Simulation summary

1. Pd5Cu2Ge (041) (Pbam, no. 55): r2SCAN surface energy γ 1.46 J m⁻²
2. Tl4V2O7 (10-11) (P-3m1, no. 164): r2SCAN surface energy γ 0.27 J m⁻²
3. RhAlGe (111) (F-43m, no. 216): r2SCAN surface energy γ 1.11 J m⁻²
4. beta-Ta (P42/mnm), (110) surface: r2SCAN surface energy γ 2.77 J m⁻² [experiment: Ta (Im-3m): mean surface energy = 2.5 J/m² (solid-vapor, at the melting point)]
5. WAl3 (C2/m), (001) surface: r2SCAN surface energy γ 1.51 J m⁻²
6. Chevrel-phase Mo3Te4 (2-1-13): r2SCAN surface energy γ 0.36 J m⁻²
7. Cr3H3SiCO6 (0001) (P-3, no. 147): r2SCAN+U+rVV10 surface energy γ 0.06 J m⁻²
8. Zn5Ga16Sn3As24 (10-1) (P2, no. 3): r2SCAN surface energy γ 0.86 J m⁻²
9. AcRhSi3 (Cmmm), (110) surface: r2SCAN surface energy γ 0.98 J m⁻²
10. NiSeS (101) (Imma, no. 74), NM calculation: r2SCAN surface energy γ 0.50 J m⁻²
11. Ca6SnO8 (Fm-3m), (100) surface: r2SCAN surface energy γ 0.80 J m⁻²
12. Ca15Mg6Sb4As2S12 (102) (C2/m, no. 12): r2SCAN+rVV10 (remark: may be polar) surface energy γ 0.69 J m⁻²
13. (CO2)(SO2F2) (P-421m), (001) surface: r2SCAN+rVV10 surface energy γ 0.09 J m⁻²
14. CaLuAlO4 (010) (Pnma, no. 62): r2SCAN surface energy γ 1.35 J m⁻²
15. MgZnAs4 (F222), (011) surface: r2SCAN (remark: may be polar) surface energy γ 0.64 J m⁻²
16. Cs2Sr3Ti4O11F2 (120) (Amm2, no. 38): r2SCAN+rVV10 (remark: perhaps lowered by a distortion) surface energy γ 1.08 J m⁻²